Simulation summary

r2SCAN+rVV10 gives a lone Cu adatom on Cu(100) capped with one pseudomorphic Zn monolayer (remark: not checked against measurements; the added element's arrangement is assumed) an E_d (hopping, easiest direction) of 0.130 eV and an activation barrier for atomic exchange between the adatom and the surface layer of 0.191 eV.